DFT results

[BEEF-vdW] tetragonal Cd5SSe4 (space group I-4, no. 82): mean electron effective mass = 0.07 electron masses